Simulation summary

Q: What does DFT (PBEsol) give for FeCo4 (space group C2/m)?
A: The volume per atom is 10.6 A^3/atom.